Simulation summary

At the HSE06 ΔSCF on r2SCAN geometries level, a Sr–Y defect pair (SrHf–YHf) in ordered Hf0.5Zr0.5O2 (space group Pc, monoclinic) (polar orthorhombic phase, Hf and Zr in alternate (001) planes, charge -1, atom: Sr with 8 O at 2.33 to 3.00 Å, part of the defect) (remark: such values missed their lab check, which had only other elements) shows a core-level Sr 3d binding-energy shift (relative to Sr on Hf's site at charge -2) of 1.13 eV. At the HSE06 ΔSCF on r2SCAN geometries level, a Sr–Ti defect pair (SrZr–TiZr) in m-zirconia (charge -2, atom: Sr with 7 O at 2.29 to 2.51 Å, part of the defect) (remark: such values missed their lab check, which had only other elements) shows a core-level Sr 3d binding-energy shift (relative to Sr on Zr's site at charge -2) of 0.36 eV.